Computed values

At the PBE0-D3(BJ)/SMD//B3LYP-D4 level, the aqueous oxidation of the Ge-Si bond of GeH2(SiH3)-SiH3 (a cluster model of SiGe) by ClO⁻ (3 further explicit waters, etchant at 1 mol/L, one-step oxidation) (remark: this method missed its lab check; the change with temperature is unreliable; ωB97M-V's barriers for Ge and SiGe are far above those from measured etch rates) shows a log₁₀(k_TST/s⁻¹) per bond (80 °C, [etchant] = 1 M) of 3.9.

According to PBE0-D3(BJ)/SMD//B3LYP-D4, Si–O scission (cluster: Si(OSiH3)2(CH3)-OSiH3, model for: low-k OSG, etchant: H3PO4, solvent: water) (3 extra explicit H2O, [etchant] = 1 M, associative pathway) (remark: this method missed its lab check; the change with temperature is unreliable) has a log₁₀(k_TST/s⁻¹) per bond (80 °C, [etchant] = 1 M) of -2.0 and a log₁₀(k_TST/s⁻¹) per bond (160 °C, [etchant] = 1 M) of -1.4.

At the r2SCAN-D4/SMD//B3LYP-D4 level, the HF pathway for Si–N cleavage of the SiO_xN_y model cluster Si(OSiH3)2(OH)-NHSiH3 in water (3 extra explicit H2O, [etchant] = 1 M, associative pathway) (remark: this method missed its lab check; the change with temperature is unreliable; ωB97M-V's Si-N barriers are far below those from measured etch rates) shows a log₁₀(k_TST/s⁻¹) per bond (80 °C, [etchant] = 1 M) of 4.1.

At the r2SCAN-D4/SMD//B3LYP-D4 level, Si–N bond rupture upon H3PO4 attack on the silicon nitride model compound Si(NH2)2F-NHSiH3 in aqueous media (1 further explicit water, etchant at 1 mol/L, associative path) (remark: this method missed its lab check; the change with temperature is unreliable; probably overstates the barrier, as another protonated group would leave first; ωB97M-V's Si-N barriers are far below those from measured etch rates) shows a log₁₀(k_TST/s⁻¹) per bond (80 °C, [etchant] = 1 M) of 8.1 and a log₁₀(k_TST/s⁻¹) per bond (160 °C, [etchant] = 1 M) of 8.9.